DFT results

According to rev-vdW-DF2, a freestanding sheet of W3Se4S2 has an E_vac − E_VBM of 5.5 eV.
According to SevenNet-l3i5 (machine-learned potential), a neutral V_{O} center (next to 1 Ge and 2 Sn) in orthorhombic ordered Sn0.5Ge0.5O2 [Cmmm] (24 atoms per supercell, pure elements as reference) has a defect formation energy of 3.9 eV.
At the DFT-LDA level, a (010) slab of orthorhombic CoWP [Pnma] (7.5 Å thick layer) shows a density of states within about 0.2 eV of the Fermi energy of 0.990 states/eV per atom.
According to PET-MAD-S 1.6 (machine-learned potential), a (11-20) slab of trigonal In2ScAlAs4 [P3m1] (6.3 Å thick layer) has a specific surface energy of 0.7 J/m2.
At the r²SCAN level, triclinic ordered Hf0.25Zr0.25Ti0.5S2 [P1] shows a computed band gap of 0.8 eV.
According to GGA-PBE, an Al_{Sc} center in orthorhombic LuSc2F9 [Cmmm] (sublattice concentration 1/4) has an energy of substitution of 2.2 eV.
According to GGA-PBEsol, a (010) slab of monoclinic GeSi3C [Cm] (5.3 Å thick layer) has a specific surface energy of 1.4 J/m2.
At the GGA-PBE level, orthorhombic ordered Ga0.4Al0.6As0.2Sb0.8 [Imm2] shows a hole effective mass mh* harmonically averaged over directions of 0.090 m_e, an isotropic shear modulus μ (Hill approximation) of 30.45 GPa, an E_VRH of 76.00 GPa, a Poisson's ratio νH in the Hill approximation of 0.248 and a Vickers hardness predicted by an empirical model of 4.598 GPa.
According to PET-OMat-S (machine-learned potential), a (010) slab of monoclinic OsSbSe [P21/c] (6.3 Å thick layer) has a specific surface energy of 1.0 J/m2.
At the HSE06@PBE level, the (11-20) surface of CdPbSSe [R3m] (6.1 Å film) shows a computed Eg (direct) of 2.829 eV.
According to DFT-LDA, a (10-11) slab of rhombohedral ScInO3 [R-3] (13.2 Å thick layer) has a conduction band minimum below the vacuum level of 4.0 eV.
As measured, SiO2 (P41212) has a formation enthalpy of -215.95 kcal/mol (β-cristobalite, 298 K, low-temperature form, below 523 K). At the GGA-PBE level, low cristobalite (SiO2) shows a ΔHf of -2.8 eV per atom.
At the GGA-PBEsol level, CaPbHfTiO6 [Pm] shows a ΔHf of -2.8 eV per atom.
At the GGA-PBE level, a (11-20) slab of rhombohedral ordered InGa0.5Al0.5O3 [R-3] (5.3 Å thick layer) shows a computed Eg (direct) of 1.570 eV.
According to GGA-PBE, a (11-20) slab of O3-NaCoO2 [R-3m] (7.2 Å thick layer) has a WF of 3.4 eV.
At the GGA-PBEsol level, a neutral V_{C} center (site 1 of 2) in hexagonal TaC [P63mc] (32-atom supercell) shows an avg. 1NN radial relaxation around the defect (+ outward, − inward) of -0.162 Å and a maximum change in position of a host atom of 0.235 Å.